Computed values

* SiO2 on Si(001) under 1.5% biaxial tension, O vacancy (charge 0; 0.3 Å into the Si from the interface; nearest its centre are Si at 1.4 Å, Si at 1.5 Å and O at 2.5 Å) in a stack: PBEsol on HSE06 geometries (remark: atoms' shifts narrowly missed their lab check; one small model of the interface) initial-state Si 2p binding-energy shift caused by the defect (one atom 1.4 Å from the defect's centre) -0.05 eV, initial-state Si 2p binding-energy shift caused by the defect (one atom 1.5 Å from the defect's centre) -0.09 eV, initial-state O 1s binding-energy shift caused by the defect (mean over 2 atoms 2.5 Å from the defect's centre) 0.03 eV, initial-state Si 2p binding-energy shift caused by the defect (one atom 3.1 Å from the defect's centre) 0.09 eV, initial-state O 1s binding-energy shift caused by the defect (one atom 3.1 Å from the defect's centre) 0.03 eV, initial-state Si 2p binding-energy shift caused by the defect (one atom 3.2 Å from the defect's centre) 0.08 eV